Computed values

formula  symmetry  system  functional  closest phosphorus–oxygen distance, charge state +3 [angstrom]  closest phosphorus–oxygen distance, charge state +1 [angstrom]  closest phosphorus–oxygen distance, charge state -1 [angstrom]  closest phosphorus–silicon distance, charge state -3 [angstrom]
ZrSiO4  I41/amd  interstitial P  r2SCAN meta-GGA  1.58  1.78  1.90  2.15